1. Ag2GeS3 (#9), (010) slab, 6.0 Å film: r2SCAN ionisation energy 6.00 eV